Formula, Method, Volume [Å³/atom]
rock-salt CaSe, r2SCAN meta-GGA, 26.1